HISS gives a near-interface V_O–Cl defect in the o-HfO2(100)/a-SiO2 stack (offset 0.7 Å from interface no. 1 toward the interior of the orthorhombic HfO2) (remark: one site in one model; shallow levels aren't counted) a lowest-formation-energy charge state at the VBM of orthorhombic HfO2 of 1 e and a most stable charge state for EF at the conduction band minimum of orthorhombic HfO2 of -1 e.